Computed values

Within r2SCAN+rVV10, a nanosheet of 2H-molybdenum ditelluride in P63/mmc, no. 194 (2-layer stack) is found to have an energy of cleavage of 0.37 J m⁻². A nanosheet of NbWS4 in Cm, no. 8 (2-layer stack) was studied in PBE+D3(BJ), where its energy of cleavage equals 0.62 J m⁻².